Computed values

1. Sr2HfMoN4 in C2/m: SevenNet-l3i5 (machine-learned potential) lowest q = 0 optical phonon frequency ν_opt (minus sign if imaginary) -165.2 cm⁻¹
2. ordered InP0.5As0.5 in I-42d: r2SCAN+D4 lowest q = 0 optical phonon frequency ν_opt (minus sign if imaginary) 58.79 cm⁻¹